When Sc6TeO4 [C2/m] is calculated with DFT (PBEsol), the volume is 14.2 Å³ per atom.